Crystal  Symmetry  Case  Method  Surface energy [J/m²]
rhombohedral ZrTe  R-3m, #166  (0001) face  r2SCAN  0.09
B33 HfPt  Cmcm, #63  (131) face  r2SCAN  1.99